Computed values

PET-OMAD-S (machine-learned potential) run on Ag2Cd2I5Cl in Cm (remark: doubtful: it relaxed to a cell whose proportions differ from the given one's by over 8%) finished: volume = 33 Å³/atom
DFT (PBEsol) run on Sc3Pb2 in R-3m finished: volume = 26 Å³/atom